Computed values

crystal	symmetry	case	functional	remark	result
InAl3P4	P-43m	Y on In's site, an ordered alloy, in the growth that favours it most, with chemical potentials relative to the elements of -3 eV for Y and 0 eV for In	r2SCAN with HSE06 band edges	the defect may not keep this charge in a larger cell; not checked against measurements	formation energy with Fermi level at valence band top (charge +1) 2.49 eV; formation energy with Fermi level at valence band top (charge -1) 4.92 eV
reaction AlCl2I* → AlClI* + Cl* on Al-terminated D023-ZrAl3(110)	-	-	harmonic transition-state theory on optB88-vdW//rev-vdW-DF2	the same calculation in rev-vdW-DF2 missed its lab check on barriers	log10 of the forward rate constant in s⁻¹ (200 °C) 11.8; log10 of the forward rate constant in s⁻¹ (300 °C) 11.9; log10 of the forward rate constant in s⁻¹ (400 °C) 12.1; log10 of the backward rate constant in s⁻¹ (300 °C, per site at unit coverages) 11.1; log10 of the reaction probability per collision from the gas (300 °C) 0.0
clean beta-phase Ga$_{2}$O$_{3}$(010) substrate after WCl$_{5}$ adsorption	-	coverage 0.73 per nm², reacted: split into WCl4 (on Ga and O) and Cl (on Ga), 1 W-Cl bond opened	HSE06-D3//r2SCAN+rVV10	not checked against measurements; the surface is metastable, as it has a lower form; other products may be lower	reactive adsorption energy from the gas (negative if exothermic) -5.35 eV
ZrHfO$_{4}$	Pc, #7	defect pair of a gallium atom occupying a hafnium lattice site and a lanthanum atom occupying a hafnium lattice site, polar orthorhombic phase, Hf and Zr in alternate (001) planes, charge -1, spin 1/2, about C1 symmetry, nucleus: Zr with 7 O at 2.05 to 2.24 Å, 2.24 Å from the atom with the most spin	HSE	this charge is never the stable one	quadrupole coupling eQVzz/h of ⁹¹Zr -18.4 MHz; field-gradient asymmetry η 0.89; net spin on the atom (in its Voronoi cell) -0.015 electrons; net s spin on the atom (in its PAW sphere) -0.003 electrons; net p spin on the atom (in its PAW sphere) -0.001 electrons; net d spin on the atom (in its PAW sphere) -0.011 electrons
hydroxylated hexagonal La2O3(0001), with 10.0 OH per nm²	-	reaction O-H* + TaCl5 → O-TaCl4* + HCl (first ligand exchange), 1.20 nm² cell	rev-vdW-DF2//r2SCAN+rVV10	not checked against measurements; other bonds change too	adsorption energy before reaction (negative if bound) -3.58 eV
rearranged form of amorphous HfO2 with F, then modified (added HF: 6.7 per nm²)	-	recoil ejection of HfF5 from the surface, kick along the outward normal to the group HfF5 as a whole with ligands that it shared with its neighbours, which has 2 Hf-F and 3 F-Hf bonds to the surface and whose Hf lies 1.62 Å below the highest atom, 1.19 nm² cell at 0 K	RPBE on r2SCAN geometries	not checked against measurements; a learned potential made the glass	frozen-atom removal energy (to take neutral HfF5 far away with every atom frozen) 9.93 eV
BN	F-43m	C on B's site next to Si on B's site, charge +1, spin 1/2, about Cs symmetry, nucleus: B with 4 N at 1.55 to 1.60 Å, 2.57 Å from the atom with the most spin, mean of 2 alike	r2SCAN on HSE06 geometries	this charge is never the stable one; in a test radical the isotropic part was over 25% off the all-electron value	isotropic ¹¹B hyperfine coupling a 5.99 MHz; axial ¹¹B hyperfine coupling b (A∥ = a + 2b) 1.25 MHz
hydrogen–oxygen-vacancy complex in the vicinity of the Ge(001)–HfO$_{2}$ interface	-	0.4 Å into the amorphous HfO2 from interface 1, the upper (001) face of Ge against HfO2	HSE	one site in one model; includes a wider rearrangement of the stack; the passivant doesn't stay bonded at the defect; not checked against measurements	binding energy (positive if bound) relative to a free H atom (charge -1 before and after) 3.09 eV
diamond cubic Si	Fd$\bar{3}$m, #227	defect pair of substitutional gold and the lithium interstitial, net spin 3 μB at charge +1 and 2 μB at charge 0	HSE	the spin is unsure; such barriers missed their lab check, and real ones can be far lower	Marcus capture barrier (electron capture at charge +1) 1.64 eV; classical capture barrier from the configuration-coordinate curves (hole capture at charge 0) 0.07 eV; Marcus capture barrier (hole capture at charge 0) 0.06 eV
MgO	Fm$\bar{3}$m, #225	defect pair of a nitrogen atom occupying an oxygen lattice site and a titanium atom occupying a magnesium lattice site, charge 0, spin 1/2, about C4v symmetry, nucleus: Mg with 5 O at 2.09 to 2.14 Å and 1 N at 2.12 Å, 2.91 Å from the atom with the most spin, mean of 4 alike	PBEsol on HSE06 geometries	the isotropic part lacks core polarization	isotropic ²⁵Mg hyperfine coupling a 0.52 MHz; axial ²⁵Mg hyperfine coupling b (A∥ = a + 2b) -0.17 MHz
amorphous In-Ga mixed oxide with a molar In-to-Ga ratio of 1:2	-	H atom (neighbours Ga at 1.75 Å (which has 4 O), In at 1.98 Å (5 O); nearest O at 2.52 and 2.54 Å) at an O vacancy holding two H (charge +2; as one H on metal and a hydroxyl; the missing O was bonded to 1 In and 2 Ga; nearest metals Ga at 1.9 Å, In at 2.2 Å, Ga at 2.5 Å, Ga at 2.8 Å and Ga at 3.6 Å)	HSE06 on r2SCAN geometries	such values missed their lab check, which had only other elements; a learned potential made the glass	quadrupole coupling C_Q of ²H 0.053 MHz; field-gradient asymmetry η 0.27
additional rhodium atom in the amorphous Al$_{2}$SiO$_{5}$ matrix	-	charge +1, mean over cells' lowest sites	r²SCAN	this method missed its lab check; a learned potential made the glass	distance from Rh to its nearest atom 2.17 Å
amorphous indium gallium zinc oxide with an atomic ratio of In:Ga:Zn = 3:1:1	-	O atom (bonded to 4 In; to 3 In without the defect; 2.61 Å from the defect) at interstitial H (charge -1; as H on metal; nearest metals Ga at 1.8 Å, In at 1.9 Å, Zn at 3.0 Å, In at 3.4 Å and In at 3.4 Å)	r²SCAN	not checked against measurements; a learned potential made the glass; usually not the lowest form at this charge; without the cell's charged background, about 0.2 eV higher per unit of positive charge; with the core hole its sign may differ	initial-state O 1s binding-energy shift (relative to its element's mean in the defect-free film) -0.33 eV; initial-state O 1s binding-energy shift (relative to the same atom without the defect) -0.30 eV
atomic B on the ferromagnetic Ni(100) surface	-	1.8 B atoms/nm², most stable site	rev-vdW-DF2	this method missed its lab check on pure metals	adsorption energy (B taken from gaseous BH3 minus 3/2 H2, negative if exothermic) -1.78 eV
gaseous Pt(CO)3	-	name: tricarbonylplatinum	CCSD(T)//ωB97X-D3(BJ)	not checked against measurements	vertical ionization energy 9.32 eV; vertical electron affinity 1.01 eV; adiabatic electron affinity 1.24 eV; anion vertical detachment energy 1.29 eV
aqueous conversion of [VO(C2H5O7P2)(OH)(H2O)2]²⁻ (distorted octahedral, doublet, ligand bound by 2 phosphoryl O, protonated at alcohol O and phosphoryl O) to [VO(C2H5O7P2)(OH)(H2O)]²⁻ (square pyramidal, doublet, ligand bound by 2 phosphoryl O, protonated at alcohol O and phosphoryl O)	-	balanced by liquid water; ligand, in any protonation state: 1-hydroxyethane-1,1-diphosphonate	ωB97M-V/SMD//B3LYP-D4 with no outer waters	not checked against measurements	standard Gibbs energy change at 25 °C 4.6 kJ/mol